Q: What does r2SCAN meta-GGA give for a substitutional Hf impurity at the Y site in Ru5Zr4Y in P4/mmm, No. 123 (1 in 4)?
A: The substitution energy is -0.61 eV.

Task: estimate the GGA-PBEsol result for a substitutional Cu impurity at the Pt site (next to 8 Co, 2 Nb and 2 Ti) in Pt3Co6NbTi2 in Pm, No. 6 (1 in 6) (remark: doubtful: the cells may be in different spin or electronic states, so their differences needn't come from the stated change).
Answer: substitution energy 1.26 eV

Task: estimate the HSE06 hybrid DFT result for a substitutional W impurity at the Cu site in 3R-copper indium oxide (1 in 7) (remark: doubtful: it includes the strain energy of another functional's geometry).
Answer: substitution energy 4.01 eV

Q: What does DFT-LDA give for a substitutional Re impurity at the Ta site in β-lithium orthotantalate (1 in 4) (remark: doubtful: it includes the strain energy of another functional's geometry)?
A: The substitution energy is 6.00 eV.

Task: estimate the SOGGA result for Cl substituting for S in Ti5S4 in I4/m (1 in 12) (remark: doubtful: it includes the strain energy of another functional's geometry).
Answer: substitution energy 1.17 eV

Q: What does GGA-PBEsol give for Mn substituting for Ru in hcp Ru in P63/mmc (1 in 36)?
A: The substitution energy is -0.01 eV.

Q: What does HSE06 hybrid DFT give for a substitutional Pb impurity at the Bi site in Bi3ScBa4O12 in Im-3m, No. 229 (1 in 6)?
A: The substitution energy is -0.07 eV.

Task: estimate the HSE06 hybrid DFT result for a substitutional Mo impurity at the Ti site (next to 12 Nb and 2 Ti) in Nb13Ti3 in Amm2, No. 38 (1 in 6) (remark: doubtful: it includes the strain energy of another functional's geometry).
Answer: substitution energy -0.53 eV

Q: What does MACE-MPA-0 (machine-learned potential) give for a substitutional B impurity at the C site in PbCO2Cl in C2/m, No. 12 (1 in 8)?
A: The substitution energy is -1.50 eV.

Task: estimate the MACE-MPA-0 (machine-learned potential) result for a substitutional In impurity at the Au site in Au2YMg in Fm-3m, No. 225 (1 in 16).
Answer: substitution energy 0.84 eV

Task: estimate the HSE06 hybrid DFT result for a substitutional Hf impurity at the Sc site (site 1 of 3) in Cu4Sc3Y in P4/mmm, No. 123 (1 in 12).
Answer: substitution energy 0.52 eV

Task: estimate the PET-OMAD-S (machine-learned potential) result for a substitutional Sn impurity at the Al site (next to 6 Rh and 2 Ru) in Al6Rh5Ru in Immm, No. 71 (1 in 12).
Answer: substitution energy 1.72 eV

Task: estimate the r2SCAN meta-GGA result for a substitutional Sn impurity at the As site in Cu3AsS4 in P-43m, No. 215 (1 in 4).
Answer: substitution energy -1.30 eV

Task: estimate the PET-OMat-S (machine-learned potential) result for Y substituting for La in LaRhBN in P4/nmm (1 in 8).
Answer: substitution energy -0.07 eV

Task: estimate the r2SCAN meta-GGA result for a substitutional Cu impurity at the Hf site in rock salt hafnium nitride in Fm-3m, No. 225 (1 in 27) (remark: doubtful).
Answer: substitution energy 3.34 eV

Task: estimate the OFR2 result for a substitutional Cd impurity at the Al site in Al2Co3Nb in P4/mmm, No. 123 (1 in 8) (remark: doubtful: it includes the strain energy of another functional's geometry).
Answer: substitution energy 2.82 eV

Q: What does GGA-PBEsol give for a substitutional Sn impurity at the Al site (12-fold site) in Al6Co5 in C2/m, No. 12 (1 in 18)?
A: The substitution energy is 0.95 eV.

Task: estimate the r2SCAN meta-GGA result for a substitutional H impurity at the O site (1-fold site) in Sn3PO4F3 in P1, No. 1 (1 in 12).
Answer: substitution energy 5.24 eV

Task: estimate the HSE06+D3(BJ) result for Se substituting for Br (site 3 of 3) in Sc2H2ClBr3 in P3m1 (1 in 12) (remark: doubtful: it includes the strain energy of another functional's geometry).
Answer: substitution energy 2.80 eV

Q: What does SevenNet-0 (machine-learned potential) give for a substitutional Co impurity at the Sn site in zeta′-SnAu5 (1 in 4)?
A: The substitution energy is 1.37 eV.

Task: estimate the GGA-PBEsol result for a substitutional Nb impurity at the Zr site in Zr2Ti4C5 in C2/m, No. 12 (1 in 6).
Answer: substitution energy 0.68 eV

Q: What does GAM give for a substitutional Ge impurity at the Ga site (site 2 of 5) in AlGa5AsSb5 in P3m1, No. 156 (1 in 15)?
A: The substitution energy is 0.74 eV.

Q: What does r2SCAN meta-GGA give for a substitutional Si impurity at the Ge site (site 2 of 2) in Rh2CaBaGe2 in P4mm, No. 99 (1 in 8)?
A: The substitution energy is -0.28 eV.

Task: estimate the GGA-PBEsol result for a substitutional Pd impurity at the Al site in chalcopyrite copper aluminum disulfide (1 in 8) (remark: doubtful).
Answer: substitution energy 3.03 eV